First-principles data

CaIn2PbCl6 (R3) was studied in AM05, where its electron effective mass m* equals 1.63 mₑ. rhombohedral LiLaTi2O6 (R3) was studied in r2SCAN+rVV10, where its electron effective mass m* equals 1.30 mₑ.